With PBEsol, we obtain for fluorite-type ZrH2 (remark: doubtful: the cell is unstable against strain in DFT) a C11 of 93.13 GPa, a C12 of 167.9 GPa and a C44 of -34.30 GPa.
Calculations on B3ScAl2N6 in P31m with PET-MAD-S 1.6 (machine-learned potential) yield a C11 of 183.9 GPa, a C12 of 322.6 GPa, a C13 of 142.8 GPa, a C33 of 601.6 GPa and a C44 of 18.14 GPa.
Calculations on delafossite CuAlO2 in R-3m with rigid-ion Morse (force field) yield a C11 of 288.9 GPa, a C12 of 107.0 GPa, a C13 of 52.40 GPa, a C33 of 779.6 GPa and a C44 of -28.66 GPa.
Calculations on Ga2CGe in P63/mmc with PET-OMat-S (machine-learned potential) yield a C11 of 72.43 GPa, a C12 of 174.9 GPa, a C13 of 30.83 GPa, a C33 of 144.1 GPa and a C44 of 19.26 GPa.
Calculations on Cs3FBr2 in P-6m2 with LDA yield a C11 of 21.41 GPa, a C12 of 15.55 GPa, a C13 of 16.93 GPa, a C33 of 56.48 GPa and a C44 of -45.97 GPa.
With SevenNet-l3i5 (machine-learned potential), we obtain for MnPtSi in F-43m a C11 of 115.8 GPa, a C12 of 120.9 GPa and a C44 of -13.79 GPa.
Calculations on GaBAsSb in R3m with PET-OMat-S (machine-learned potential) yield a C11 of 123.6 GPa, a C12 of 44.09 GPa, a C13 of 28.64 GPa, a C33 of 82.65 GPa and a C44 of -8.17 GPa.
With SevenNet-0 (machine-learned potential), we obtain for PtCoRu2Si8 in R-3m a C11 of 137.6 GPa, a C12 of 150.5 GPa, a C13 of 156.0 GPa, a C33 of 193.3 GPa and a C44 of -21.99 GPa.
Calculations on Al4Pt in I4/m with MACE-MPA-0 (machine-learned potential) yield a C11 of 183.3 GPa, a C12 of 111.9 GPa, a C13 of 95.36 GPa, a C33 of 170.9 GPa and a C44 of 0.07 GPa.
Measurements on Fe (Fm-3m) find a C11 of 154 GPa (fcc, 1428 K), a C12 of 122 GPa (γ (fcc), single crystal, 1428 K, adiabatic, approximate) and a C44 of 77 GPa (γ (fcc), single crystal, 1428 K, adiabatic, approximate). Calculations on fcc Fe in Fm-3m with r2SCAN (remark: doubtful: the cell is unstable against strain in DFT) yield a C11 of 89.88 GPa, a C12 of 191.9 GPa and a C44 of 63.22 GPa.
Calculations on SnMg2SrH8 in P-3m1 with PET-OMat-S (machine-learned potential) yield a C11 of 23.78 GPa, a C12 of 22.25 GPa, a C13 of 18.60 GPa, a C33 of 52.83 GPa and a C44 of 0.95 GPa.
With SevenNet-l3i5+D3(BJ) (machine-learned potential), we obtain for Ta3Sr2NaO10 in P4/mmm (remark: doubtful: the cell is unstable against strain in DFT) a C11 of 290.7 GPa, a C12 of 33.10 GPa, a C13 of 53.73 GPa, a C33 of 133.6 GPa and a C44 of -390.2 GPa.
With PBE, we obtain for NbNaS3 in R3c (remark: doubtful: the cell is unstable against strain in DFT) a C11 of 79.56 GPa, a C12 of 43.42 GPa, a C13 of 29.05 GPa, a C33 of 54.04 GPa and a C44 of -1.08 GPa.
Calculations on CaBSiN in P4/nmm with PET-OMAD-S (machine-learned potential) yield a C11 of 165.6 GPa, a C12 of 92.80 GPa, a C13 of 48.34 GPa, a C33 of 267.1 GPa and a C44 of -12.67 GPa.
Calculations on Pt4NiCo2Ir in P4/mmm with PET-OMat-S (machine-learned potential) yield a C11 of 150.5 GPa, a C12 of 261.3 GPa, a C13 of 162.5 GPa, a C33 of 358.9 GPa and a C44 of 108.4 GPa.
Calculations on BiCuTe2 in R3m with PET-OMat-S (machine-learned potential) yield a C11 of 40.60 GPa, a C12 of 29.97 GPa, a C13 of 29.13 GPa, a C33 of 61.64 GPa and a C44 of -8.30 GPa.
Calculations on CuMg2Ge in F-43m with PET-OMat-S (machine-learned potential) yield a C11 of 39.60 GPa, a C12 of 68.82 GPa and a C44 of -22.45 GPa.
Calculations on Nb in Fm-3m with GFN1-xTB (tight binding) (remark: doubtful: the cell is unstable against strain in DFT) yield a C11 of 31.99 GPa, a C12 of 114.8 GPa and a C44 of -31.91 GPa.
Calculations on SnCdO2 in P4mm with LDA+SOC (remark: doubtful: the cell is unstable against strain in DFT) yield a C11 of 56.94 GPa, a C12 of 71.48 GPa, a C13 of 18.49 GPa, a C33 of 35.76 GPa and a C44 of -32.03 GPa.
With MACE-MPA-0 (machine-learned potential), we obtain for In3Ni in P4/mmm a C11 of 74.51 GPa, a C12 of 52.81 GPa, a C13 of 37.18 GPa, a C33 of 62.79 GPa and a C44 of -0.81 GPa.
Calculations on BaZrS3 in P63/mmc with LDA (remark: doubtful: the cell is unstable against strain in DFT) yield a C11 of 92.67 GPa, a C12 of 40.42 GPa, a C13 of 16.78 GPa, a C33 of 126.1 GPa and a C44 of -13.12 GPa.
With PET-OMat-S (machine-learned potential), we obtain for GaAlOs4O8 in F-43m a C11 of 174.2 GPa, a C12 of 113.4 GPa and a C44 of -36.67 GPa.
Calculations on AlInSrO4 in R3m with MACE-MPA-0 (machine-learned potential) yield a C11 of 153.4 GPa, a C12 of 97.11 GPa, a C13 of 102.0 GPa, a C33 of 245.3 GPa and a C44 of -61.70 GPa.
With PBEsol, we obtain for beta-PtTi (remark: doubtful: the cell is unstable against strain in DFT) a C11 of 165.4 GPa, a C12 of 222.2 GPa and a C44 of 57.50 GPa.